{"formula": "OH-terminated m-ZrO2(-111) (4.5 bridging OH nm⁻²)", "case": "surface Zr atom (bonded to 6 O, and to N of the adsorbate; 1.5 Å below the adsorbate-free surface's top heavy atom) beside intact adsorbed SiH2(NEt2)2, adsorbed at an areal density of 0.75/nm²", "xc": "r2SCAN ΔSCF on r2SCAN+rVV10 geometries", "remark": "its lab check passed, but had no case like this; its calibration, in a metal, may not carry over; a bond of the surface opens; less sure for a transition metal in a compound", "Zr 3d5/2 BE (vs. E_vac of the adsorbate-free surface, one-point calibration to experiment) [eV]": 185.91}